DFT results

crystal & symmetry & functional & elastic constant C33 [GPa] & elastic constant C44 [GPa] & Poisson's ratio (Hill average) & longitudinal speed of sound in a polycrystal [km/s] & transverse speed of sound in a polycrystal [km/s] & elastic Debye temperature [K] \\
\hline
tetragonal O6 Pb1 Ta2 & P4/mmm & PBEsol & 401.9 & 57.76 & 0.312 & 6.185 & 3.236 & 448.9 \\